Calculated properties

PBEsol at r2SCAN's lattice predicts that a complex of a Si dopant on an Al site and a C dopant on an O site (Si_Al–C_O) in α-Al2O3 [#167] (charge state +1, C1 symmetry) has a mean distance from Si to 3 O neighbours (for the defect's Si) of 1.794 Å and a bond length C-Si (at the defect) of 1.826 Å.